compound  symmetry  functional  result
SrV3NSe4  P-1  r2SCAN  net magnetic moment μ 0.00 μB/atom
Cu2SiO4  I-42m  r2SCAN  density 4.56 g/cm3; energy relative to the most stable decomposition products 118 meV/atom; cohesive energy 5.02 eV atom⁻¹
LiMg2BiTe  R3m  r2SCAN+rVV10  shear modulus G 17 GPa; Young's modulus E 44 GPa
NaCoTaO4  P3  r2SCAN+U  density 6.50 g/cm3; energy relative to the most stable decomposition products 46 meV/atom